First-principles data

bare W(100), one impact of a neutral 8 eV He atom, incident along the normal, on a line that passes 0.55 Å from W at the top and 1.49 Å from W 1.5 Å below the top, slab at 0 K, at the moment of the greatest force on the projectile by RPBE on r2SCAN geometries (remark: not checked against measurements; one trajectory, not a mean) -> potential energy U, with U = 0 for the slab at rest and the projectile infinitely far away 7.20 eV
Si(100)-(2×1), with one F on each dimer atom, one impact of a neutral 25 eV Ar atom, incident along the normal, aimed at a point 0.1 Å from the highest Si atom, on a line that passes 0.59 Å from F 1.5 Å above the top and 0.10 Å from Si at the top, slab at 0 K, at the moment of the greatest force on the projectile by PBEsol on r2SCAN geometries (remark: not checked against measurements; one trajectory, not a mean) -> potential energy U, with U = 0 for the slab at rest and the projectile infinitely far away 8.12 eV
bare Pt(111), one impact of a neutral 4 eV Xe atom, incident at 45° from the normal, on a line that passes 1.53 Å from Pt at the top and 1.54 Å from Pt at the top, slab at 0 K, at the moment of the greatest force on the projectile by r2SCAN (remark: not checked against measurements; one trajectory, not a mean) -> potential energy U, with U = 0 for the slab at rest and the projectile infinitely far away 1.57 eV